According to optB88-vdW, Cu3Sn (P6_3/mmc) has a density of states within about 0.2 eV of the Fermi level of 0.254 states/eV per atom.
At the rSCAN level, Ga2In2As3Sb (P3m1) shows a density of states within about 0.2 eV of the Fermi level of 0.022 states/eV per atom.
According to HSE06, Y4Rh3Pt (P4/mmm) (+3% biaxial strain in the (110) plane) has a density of states within about 0.2 eV of the Fermi level of 0.341 states/eV per atom.
At the HSE06 level, Nb2Se3 (P21/m) (+3.6% biaxial strain in the (100) plane) shows a density of states within about 0.2 eV of the Fermi level of 0.389 states/eV per atom, an energy relative to the unstrained cell of 26.02 meV/atom and a mean in-plane stress, positive in tension of 4.938 GPa.
According to LDA, CsKBi3 (Fmmm) has a density of states within about 0.2 eV of the Fermi level of 0.306 states/eV per atom.
According to SOGGA, Hf3Zr3VBi2 (P-62m) has a density of states within about 0.2 eV of the Fermi level of 0.778 states/eV per atom.
According to PBEsol, Mg2SnHg2Te5 (R3m) has a density of states within about 0.2 eV of the Fermi level of 0.215 states/eV per atom.
According to revTPSS, Ga4NAs2P (R3m) has a density of states within about 0.2 eV of the Fermi level of 0.062 states/eV per atom.
At the PBEsol level, Mn4Al3 (I4/mmm) shows a density of states within about 0.2 eV of the Fermi level of 0.745 states/eV per atom.
According to HSE06, Y4InGaN2 (P-6m2) has a density of states within about 0.2 eV of the Fermi level of 0.422 states/eV per atom, a shear modulus (Hill average) of 60.22 GPa, a Young's modulus (Hill average) of 148.8 GPa, an elastic constant C11 of 172.3 GPa, an elastic constant C12 of 53.24 GPa and an elastic constant C13 of 53.46 GPa.
According to HSE06, MoCo7 (P-6m2) has a density of states within about 0.2 eV of the Fermi level of 0.317 states/eV per atom, a spin polarisation near the Fermi level of -8.06 % and a largest spin moment on one atom of 2.140 μB.
According to r2SCAN, CrCu3 (Pmmn) (remark: not the ground state) has a density of states within about 0.2 eV of the Fermi level of 0.508 states/eV per atom, a spin polarisation near the Fermi level of 10.24 % and a largest spin moment on one atom of 3.232 μB.
At the PBEsol level, D022 TaPd3 (I4/mmm) (-0.5% biaxial strain in the (110) plane) shows a density of states within about 0.2 eV of the Fermi level of 0.355 states/eV per atom, a mean Fermi velocity of 5.303 10⁵ m/s, an energy relative to the unstrained cell of 1.169 meV/atom and a mean in-plane stress, positive in tension of -2.259 GPa.
At the HSE06 level, AgCu (R-3m) (+1.5% uniaxial strain along [0001]) shows a density of states within about 0.2 eV of the Fermi level of 0.229 states/eV per atom and a mean Fermi velocity of 15.45 10⁵ m/s.
At the BEEF-vdW level, Ti2ZnN MAX phase (+2% biaxial strain in the (0001) plane) shows a density of states within about 0.2 eV of the Fermi level of 0.501 states/eV per atom, an energy relative to the unstrained cell of 9.744 meV/atom and a mean in-plane stress, positive in tension of 6.008 GPa.
At the PBEsol level, Ta6FeAlGa (P-6) (+0.5% uniaxial strain along [0001]) shows a density of states within about 0.2 eV of the Fermi level of 0.600 states/eV per atom, an energy relative to the unstrained cell of 0.142 meV/atom and a uniaxial stress, positive in tension of 0.614 GPa.